First-principles data

When Br1 Se1 Te1 [P-1, #2] is calculated with r²SCAN+rVV10, the enthalpy of formation is -0.15 eV/atom. When the (11-21) surface of Ba3Ga3NbSi2O14 [P321] is calculated with r²SCAN, the surface formation energy is 1.07 J/m^2. When the (121) surface of Ni4Si [I4/m] (no spin) is calculated with r²SCAN, the work function is 5.12 eV. We ran HSE06, with r²SCAN's spin-orbit correction on BaSr2O3 [Immm] (wavelength: 248, thickness: 2000, diameter: 80, bias: 5, gap: HSE06, bands: semilocal) and found that its calculated photodiode band gap is 3.90 eV. When S1 Se3 Zn4 [P-43m, #215] (temperature: 300) is calculated with r²SCAN+rVV10, the max. principal κL (300 K, BTE, r2SCAN) is 17.80 W m⁻¹ K⁻¹, the isotopically pure average lattice thermal conductivity at 300 K (r2SCAN, BTE) is 18.49 W m⁻¹ K⁻¹, the fractional four-phonon contribution to the inverse lifetime of heat-carrying phonons at 300 K from Boltzmann transport theory at the r2SCAN level is 15.0 %, the κ-weighted median phonon MFP (r2SCAN, BTE, 300 K) is 278.2 nm, the κ_lat along the a axis at 300 K from the phonon Boltzmann equation in r2SCAN is 17.80 W m⁻¹ K⁻¹ and the lattice thermal conductivity along the b axis at 300 K (BTE, r2SCAN) is 17.80 W m⁻¹ K⁻¹. When C3 O1 Zr4 [Cmmm, #65] is calculated with r²SCAN, the ρ(300 K) for 8 nm × 8 nm wire (r2SCAN, SOC-corrected where applicable) is 24.8 uOhm cm, the Drude relaxation time at 300 K (r2SCAN, with any spin-orbit correction) is 11.6 fs, the electrical resistivity due to phonon scattering at 77 K in the Ziman approximation, using r2SCAN with any correction for spin-orbit interaction is 1.15 uOhm cm, the ωp (r2SCAN + SOC correction, if any) is 4.91 eV, the temperature coefficient of the phonon-limited resistivity at 300 K (r2SCAN, with any spin-orbit correction) is 0.473 % per K and the ρ_max/ρ_min over directions (r2SCAN, SOC-corrected where applicable) is 1.31. When Ag2GaAlO4 [P-3m1] is calculated with r²SCAN, the volume is 11.5 Å³/atom. When Al2 Er1 O6 Y1 [Pmc21, #26] is calculated with r²SCAN, the enthalpy of formation is -3.66 eV/atom. We ran r²SCAN on Be1 O7 Si2 Sr2 [P-421m, #113] and found that its compression modulus is 113 GPa. We ran Eliashberg theory (on r²SCAN's linear response, with PBEsol's spin-orbit correction) on Al1 Pt1 Sc1 [P-62m, #189] and found that its coherence length ξ of the defect-free superconductor from r2SCAN, with any correction for spin-orbit interaction is 232 nm, its product λ⟨ω²⟩ of EPC constant and mean square phonon frequency in r2SCAN, with any SOC correction is 198 meV² and its r2SCAN logarithmically averaged phonon energy ħω_log, with the spin-orbit coupling correction if any is 12.5 meV. We ran r²SCAN+rVV10 on the (110) face of Ba1 S4 Sn3 [P21/c, #14] and found that its surface formation energy is 0.38 J/m^2. When Al1 La3 O6 [R-3, #148] is calculated with G0W0 from r²SCAN, with spin-orbit coupling where it matters, averaged at 300 K, over all directions, the direction-averaged hole mass from G0W0 is 6.20 m_0. We ran r²SCAN with the coupling to phonons on C3 Ga2 Hf5 [R-3m, #166] and found that its r2SCAN Sommerfeld coefficient is 6.71 mJ/(mol K²). When Ca1 Rh1 Ru1 Si2 [I-4m2, #119] is calculated with r²SCAN, the enthalpy of formation is -0.93 eV/atom. We ran r²SCAN on the (110) face of Ba4 Bi4 In1 [P42/nmc, #137] and found that its work function is 3.59 eV. We ran HSE06 on Mo2 O6 Sc1 [P21/c, #14] and found that its magnetic moment is 0.00 Bohr magnetons per atom. When La1 Mg1 O6 Sr1 Ta1 [Pc, #7] is calculated with DD-r²SCANH with spin-orbit coupling, the calculated band-gap energy is 6.78 eV. When Ba1 Mg5 Sb4 [P-3m1, #164] is calculated with r²SCAN+rVV10, the volume is 29.0 Å³/atom. When As1 Be1 P1 Si1 [Cc, #9] is calculated with r²SCAN, the enthalpy of formation is -0.37 eV/atom. We ran r²SCAN on 2H-AgCoO2 [P63/mmc] and found that its compression modulus is 188 GPa. We ran r²SCANh on Ga2 Si1 Te1 [I-42d, #122] and found that its optical permittivity ε_opt is 11.42, its wavenumber of the lowest optical phonon at the Γ point is 66 cm⁻¹ and its highest optical phonon frequency for q → 0 including the nonanalytic term is 418 cm⁻¹. When Ba3 Ga2 Ge2 [Immm, #71] is calculated with r²SCAN, the volume is 31.2 Å³/atom. We ran r²SCAN+rVV10 on the (10-1) surface of Ta2S3 [P21/m] and found that its work function is 4.62 eV. When La2Sn5 [Cmmm] is calculated with r²SCAN+rVV10, the magnetic moment is 0.00 Bohr magnetons per atom. We ran the Bethe-Salpeter equation for an X-ray absorption spectrum (on r²SCAN's bands) on Ba3 Cl2 In2 O5 [I4/mmm, #139] (remark: at one of O's 2 sites) and found that its BSE absorption cross-section at the first O K-edge peak is 1.72 Mb. We ran r²SCAN+rVV10 on the (10-12) face of Ge1 Si1 Te3 [P-31m, #162] and found that its work function is 4.84 eV. When Al2 Cu2 Se1 Te3 [C2, #5] is calculated with derived from AMSET without the carriers' screening of phonons (r²SCAN's bands fitted to HSE06's, with spin-orbit coupling), and from the phonons' Boltzmann equation (r²SCAN+rVV10), the dimensionless figure of merit at 600 K, optimized over hole concentration, with the phonon thermal conductivity scaled from 300 K is 0.263. We ran r²SCAN on the (100) face of elpasolite K2NaInF6 and found that its surface formation energy is 0.40 J/m^2. We ran GGA-PBEsol on Mo2S3 (molybdenum sesquisulfide) [P21/m, #11] and found that its magnetic moment is 0.00 Bohr magnetons per atom. We ran GGA-PBEsol on the (103) face of Hf4 Hg1 Rh1 [P4/mmm, #123] and found that its surface formation energy is 1.78 J/m^2. We ran r²SCAN+rVV10 on Ag3 Bi1 Se4 [C2/m, #12] and found that its enthalpy of formation is -0.19 eV/atom. When ZrSi2O6 [C2/c] is calculated with r²SCANh (remark: without LO-TO splitting), the maximum zone-center phonon frequency (no LO-TO splitting) is 1149 cm⁻¹.